Computed values

Crystal	Space group	Case	Theory	Calculated band gap [eV]
Ca2Cu3AlGe4	P-4m2	-	DFT (PBEsol)	0.00
SiCl$_{2}$F$_{3}$I	Cmce, #64	-	r2SCAN+D3(BJ)	2.60
BaPdIrSi$_{2}$	I-4m2, #119	-	r2SCAN meta-GGA	0.00
Sb$_{2}$InSn	P4/mmm, #123	(001) in-plane biaxial strain of -3%	HSE06 hybrid DFT	0.00
Sr2RuS4	I4/mmm	at 1 GPa	r2SCAN meta-GGA	0.00
Pt4PdNi7	P-1	-	PBEsol+DMFT	0.00
Ge$_{6}$Si$_{5}$C$_{3}$	Cm, #8	at 4 gigapascals	DFT (PBEsol)	0.00
CrV2ZnN	P4/mmm	on the lattice of CrFe2ZnN	DFT (PBEsol)	0.00
MoPd$_{3}$Si$_{5}$	P3m1, #156	-	r2SCAN meta-GGA	0.00
MgSn$_{2}$O$_{3}$	P3m1, #156	-	r2SCAN meta-GGA	1.53
Fr2NaLiSe2	P-4m2	-	SOGGA11-X	4.35
Sb3Ga3N5As	P3m1	at 2 GPa	HSE06+D3(BJ)	0.00
WMoPt$_{2}$	Cmmm, #65	-	HSE06 hybrid DFT	0.00
Hf$_{5}$Os$_{4}$Co	P4/mmm, #123	(001) in-plane biaxial strain of -1.5%	r2SCAN meta-GGA	0.00
YPd$_{5}$Se	P4/mmm, #123	uniaxial strain ∥ [001]: +3%	r2SCAN meta-GGA	0.00
HfV$_{5}$	Cmmm, #65	-	HSE06 hybrid DFT	0.00